Task: estimate the r2SCAN ΔSCF on r2SCAN+rVV10 geometries result for an N atom (bonded to 2 C and Sn; one of 3 alike) of intact adsorbed Sn(NMe2)4 on Si3N4 (amorphous, 4.3 NH2 + 4.3 NH per nm²) (coverage 0.86 × 10¹⁴ cm⁻²) (remark: its lab check passed, but had no case like this; one small patch, and a learned potential made the glass; the surface is metastable, as it has a lower form; partly dissociated, with a bond stretched by over 18%; a bond of the surface opens).
Answer: N 1s XPS binding energy referred to the vacuum level of the surface before adsorption and calibrated to a single measured peak 402.44 eV, nitrogen 1s core-electron binding energy shift (ΔCEBE) from the same level in the substrate 1.42 eV, N 1s initial-state shift vs. the substrate line 1.35 eV and N 1s core-level shift from the substrate line (final-state part only) 0.07 eV

Q: What does PBEsol ΔSCF on r2SCAN+rVV10 geometries give for an N atom (bonded to 2 C and Si; one of 2 alike) of intact adsorbed SiH(NMe2)3 on hydroxylated monoclinic HfO2(-111), with 2.3 terminal OH and 2.3 bridging OH per nm² (coverage 0.76 per nm²) (remark: its lab check passed, but had no case like this)?
A: The N 1s XPS binding energy referred to the vacuum level of the surface before adsorption and calibrated to a single measured peak is 403.92 eV.

Task: estimate the HSE06 ΔSCF on r2SCAN+rVV10 geometries result for an N atom (in NH2; bonded to 2 H, and to O of the surface; accepting an H bond from O, donating an H bond to O) of reacted NH (turned into NH2 (with H from the slab, on O)) on α-cristobalite SiO2(101) with 4.9 Q³ silanols/nm² (coverage 0.61 × 10¹⁴ cm⁻²) (remark: its lab check passed, but had no case like this; other products may be lower).
Answer: N 1s XPS binding energy referred to the vacuum level of the surface before adsorption and calibrated to a single measured peak 406.94 eV

Task: estimate the LAK ΔSCF on r2SCAN geometries result for an added N atom (bonded to 1 N at 1.38 Å, 2 Ti at 1.99 to 2.04 Å and 1 Hf at 2.28 Å; 1.2 Å outside the electrode's outer plane) at interstitial N (1.2 Å outside the electrode's outer plane) in a stack of amorphous HfO2 capacitor with TiN(001) electrodes and 5.2 excess O atoms per nm² (remark: atoms' shifts narrowly missed their lab check; one small model of the interface; the stack has a lower, rebuilt form; includes a wider rearrangement of the stack).
Answer: binding energy of the nitrogen 1s core level from the Fermi energy, calibrated using one experimental line 397.32 eV and N 1s core-level shift relative to the mean binding energy inside the defect-free electrode 0.08 eV

Task: estimate the RPBE ΔSCF on r2SCAN+rVV10 geometries result for an N atom (bonded to N and O) of intact adsorbed N2O on Ru(0001)-p(2×2)-O (θ = 1/4, hcp sites) (coverage 0.99 × 10¹⁴ cm⁻²) (remark: at best metastable, as a reacted form is lower).
Answer: binding energy E_b of the nitrogen 1s level with respect to the Fermi energy after calibration to one experimental line 402.57 eV

Q: What does HSE06 ΔSCF on r2SCAN+rVV10 geometries give for an N atom (in C6H18HfN3; bonded to 2 C and Hf, and to Al of the surface; one of 2 alike) of the adsorbed product of the step Hf(NMe2)4 → Hf(NMe2)3* + NMe2* on bare AlN(10-10) (coverage 1.08 per nm²) (remark: its lab check passed, but had no case like this; the product may have lower forms)?
A: The N 1s XPS binding energy referred to the vacuum level of the surface before adsorption and calibrated to a single measured peak is 403.68 eV and the nitrogen 1s core-electron binding energy shift (ΔCEBE) from the same level in the substrate is 2.56 eV.

Q: What does PBEsol ΔSCF on r2SCAN+rVV10 geometries give for a surface N atom (bonded to H and 5 Ti; level with the adsorbate-free surface's top heavy atom) beside reacted CF3COOH (split into C2F3O2 (on Ti) and H (on N)) on clean TiN(100) (coverage 0.86 × 10¹⁴ cm⁻²) (remark: its lab check passed, but had no case like this; other products may be lower)?
A: The binding energy E_b of the nitrogen 1s level with respect to the Fermi energy after calibration to one experimental line is 397.82 eV and the nitrogen 1s core-electron binding energy shift (ΔCEBE) from the same level in the substrate is 0.39 eV.

Task: estimate the PBEsol ΔSCF on r2SCAN+rVV10 geometries result for an N atom (in C3H8N; bonded to 2 C, and to Zr of the surface) of the adsorbed product of the step Hf(NEtMe)4 → Hf(NEtMe)3* + NEtMe* on clean m-ZrO2(-111) (coverage 0.75 × 10¹⁴ cm⁻²) (remark: its lab check passed, but had no case like this; the product may have lower forms).
Answer: N 1s XPS binding energy referred to the vacuum level of the surface before adsorption and calibrated to a single measured peak 402.15 eV

Task: estimate the PBEsol ΔSCF on r2SCAN+rVV10 geometries result for an N atom (in NH2; bonded to 2 H, and to 2 Mo of the surface) of the adsorbed product of the step NH3 → NH2* + H* (NH3 dissociates at a bond to H) on p(2×1)-O/Mo(110) (0.5 ML, threefold hollow) (coverage 0.89 × 10¹⁴ cm⁻²) (remark: the product may have lower forms).
Answer: binding energy E_b of the nitrogen 1s level with respect to the Fermi energy after calibration to one experimental line 398.14 eV

Q: What does HSE06 ΔSCF on r2SCAN+rVV10 geometries give for an N atom (in C10H24MoN3; bonded to C and Mo; one of 2 alike) of the adsorbed product of the step Si-H* + Mo(NtBu)2(NMe2)2 → Si-Mo(NtBu)2(NMe2)* + HNMe2 on dimerized Si(100) (2×1) with a monolayer of H, one on each dimer atom (coverage 0.85 × 10¹⁴ cm⁻²) (remark: its lab check passed, but had no case like this; the product may have lower forms)?
A: The N 1s XPS binding energy referred to the vacuum level of the surface before adsorption and calibrated to a single measured peak is 401.90 eV.

Q: What does HSE06 ΔSCF on r2SCAN+rVV10 geometries give for an N atom (in C6H18HfN3; bonded to 2 C and Hf) of the adsorbed product of the step O-H* + Hf(NMe2)4 → O-Hf(NMe2)3* + HNMe2 on hydroxylated (0001) surface of wurtzite ZnO with 5.6 bridging OH groups per nm² (coverage 0.92 × 10¹⁴ cm⁻²) (remark: its lab check passed, but had no case like this; the slab has an unscreened polarization field; the slab's own field lowers the top's lines by roughly 0.2 eV against the substrate's; the product may have lower forms)?
A: The N 1s XPS binding energy referred to the vacuum level of the surface before adsorption and calibrated to a single measured peak is 401.09 eV.

Task: estimate the r2SCAN ΔSCF on r2SCAN+rVV10 geometries result for an N atom (in C5H9N2, which has no bond to the surface; bonded to 3 C; one of 2 alike) of reacted 1,3-dimethylimidazol-2-ylidene (turned into C5H9N2 (with H from the slab, with no bond to the surface)) on (0001) surface of 4H-SiC with every top-layer Si atom terminated by a single OH (coverage 1.02 × 10¹⁴ cm⁻²) (remark: an idealized termination; other products may be lower; less sure, as electrons probably drifted into a level that the hole pulls down).
Answer: N 1s XPS binding energy referred to the vacuum level of the surface before adsorption and calibrated to a single measured peak 407.55 eV

Task: estimate the r2SCAN ΔSCF on r2SCAN+rVV10 geometries result for an N atom (bonded to 2 C and Si, and to Al of the surface) of intact adsorbed SiH2(NMe2)2 on amorphous Al2O3 with 7.2 OH per nm² (coverage 0.90 per nm²) (remark: its lab check passed, but had no case like this; one small patch, and a learned potential made the glass; the surface is metastable, as it has a lower form).
Answer: N 1s XPS binding energy referred to the vacuum level of the surface before adsorption and calibrated to a single measured peak 404.81 eV

Q: What does r2SCAN ΔSCF on r2SCAN+rVV10 geometries give for an N atom (bonded to 2 H and N, and to Ir of the surface) of intact adsorbed N2H4 on Ir(111) slab with a p(2×2) array of O adatoms in threefold fcc positions (¼ monolayer) (coverage 0.98 × 10¹⁴ cm⁻²)?
A: The binding energy E_b of the nitrogen 1s level with respect to the Fermi energy after calibration to one experimental line is 400.58 eV.

Task: estimate the r2SCAN ΔSCF result for an N atom (bonded to 6 Ti at 2.14 to 2.19 Å; 3.5 Å into the electrode from the electrode's outer plane that the polarization points towards) in a stack of orthorhombic Hf0.5Zr0.5O2 capacitor with TiN(111) electrodes and an excess of 5.6 oxygen atoms per nm² (remark: atoms' shifts narrowly missed their lab check; one small model of the interface; the oxide has a head-to-head domain wall).
Answer: binding energy of the nitrogen 1s core level from the Fermi energy, calibrated using one experimental line 396.98 eV and N 1s core-level shift relative to the mean binding energy inside the electrode 0.01 eV

Task: estimate the RPBE ΔSCF on r2SCAN+rVV10 geometries result for an N atom (bonded to 3 C and Al) of gaseous (ethyldimethylamine)trihydridoaluminium (AlH3(NEtMe2)) (isolated gas-phase molecule) (remark: its lab check passed, but lacked some of these elements).
Answer: N 1s BE (vs. E_vac, one-point calibration to experiment) 406.28 eV and N 1s XPS peak shift in binding energy, referenced to N with 3 bonded H neighbours in NH3 vapour 0.76 eV

Q: What does RPBE ΔSCF on r2SCAN+rVV10 geometries give for an N atom (bonded to 2 C and Si) of intact adsorbed SiH2(NMe2)2 on bare NiSi(010), in the setting Pnma, whose b is the shortest axis (coverage 0.89 per nm²) (remark: its lab check passed, but had no case like this; the thin slab distorts; the surface is metastable, as it has a lower form; the hole is probably overscreened in this small cell)?
A: The binding energy E_b of the nitrogen 1s level with respect to the Fermi energy after calibration to one experimental line is 399.17 eV.

Task: estimate the PBEsol ΔSCF on r2SCAN geometries result for an N atom (bonded to 5 Ti at 2.06 to 2.15 Å; 2.4 Å from the defect's centre; in the electrode's outer plane against the amorphous HfO2) at Al on Hf's site (2.4 Å into the amorphous HfO2 from the electrode's outer plane) in a stack of pair of (001) TiN electrodes separated by amorphous HfO2 and amorphous SiO2 (stack enriched in O by 1.7 atoms/nm²) (remark: atoms' shifts narrowly missed their lab check; one small model of the interface; includes a wider rearrangement of the stack).
Answer: binding energy of the nitrogen 1s core level from the Fermi energy, calibrated using one experimental line 396.97 eV, N 1s core-level shift relative to the mean binding energy inside the defect-free electrode -0.43 eV, initial-state N 1s CLS vs. the mean electrode-interior line without the defect -0.41 eV and ΔE_B(N 1s), final-state component, with zero at the mean line inside the electrode of the defect-free stack -0.02 eV

Task: estimate the r2SCAN ΔSCF on r2SCAN+rVV10 geometries result for an N atom (bonded to 2 C and 2 Al; one of 2 alike) of gaseous tris(dimethylamido)aluminium dimer ([Al(NMe2)3]2) (isolated gas-phase molecule) (remark: its lab check passed, but lacked some of these elements).
Answer: N 1s BE (vs. E_vac, one-point calibration to experiment) 404.23 eV, N 1s XPS peak shift in binding energy, referenced to N with 3 bonded H neighbours in NH3 vapour -1.29 eV, N 1s BE shift, initial-state part (reference: N bonded to 3 H in gas-phase NH3) 0.73 eV and final-state component ΔE_final of the N 1s shift from N bonded to 3 H in NH3 gas -2.02 eV

Task: estimate the PBEsol ΔSCF on r2SCAN+rVV10 geometries result for an N atom (bonded to 3 C, and to Rh of the surface) of intact adsorbed NMe3 on clean Rh(111) (coverage 1.01 × 10¹⁴ cm⁻²) (remark: its lab check passed, but had no case like this).
Answer: binding energy E_b of the nitrogen 1s level with respect to the Fermi energy after calibration to one experimental line 400.17 eV